r²SCAN predicts that Sc8C2BiPb3 (No. 38) has a Bi–neighbour distance averaged over the 9 closest atoms of 3.155 Å. r²SCAN gives Nb6Co2BiSb (No. 6) a Bi–neighbour distance averaged over the 9 closest atoms of 2.989 Å and a Sb–neighbour distance averaged over the 9 closest atoms of 2.938 Å. r²SCAN gives Mg4La4BiSb3O2 (No. 38) a Bi–neighbour distance averaged over the 9 closest atoms of 3.199 Å. r²SCAN predicts that Hf2Ti4BiSb (P-1) has a Bi–neighbour distance averaged over the 9 closest atoms of 2.937 Å.